First-principles data

vdW-DF2 predicts that CH3COOH(ads) on clean Rh(111) (not dissociated, surface concentration 1.01E14 cm-2) has a shortest bond from adsorbate O to surface Rh of 2.25 Å.